DFT-PBE run on InGaBP₃ (Cm) finished: mean distance between the P site and its first-shell neighbors = 2.287 angstrom
DFT-PBE run on In₂GaAlP₄ (Fmm2) (remark: doubtful: the result may have an error that comes from the set-up or the analysis) finished: mean distance between the P site and its first-shell neighbors = 2.465 angstrom
DFT (r2SCAN) run on Hf3Si3P8 (C2) finished: mean distance between the P site and its first-shell neighbors = 2.322 angstrom
DFT-PBEsol run on YGa₂AlP₄ (Pm) finished: mean distance between the P site and its first-shell neighbors = 2.443 angstrom
DFT-PBEsol run on LaP₃O₈ (Cm) finished: mean distance between the P site and its first-shell neighbors = 2.044 angstrom
DFT-PBEsol run on Sn2GeSi3P8 (Pm) finished: mean distance between the P site and its first-shell neighbors = 2.311 angstrom
DFT (r2SCAN) run on Zr₄GeP₇ (Pm) finished: mean distance between the P site and its first-shell neighbors = 2.708 angstrom
DFT-PBEsol run on AlBP₂ (Cm) finished: mean distance between the P site and its first-shell neighbors = 1.894 angstrom
DFT-PBE run on SrHfP₆ (Cm) finished: mean distance between the P site and its first-shell neighbors = 2.639 angstrom
DFT-PBEsol run on Y₂GaAlP₄ (Cm) finished: mean distance between the P site and its first-shell neighbors = 2.529 angstrom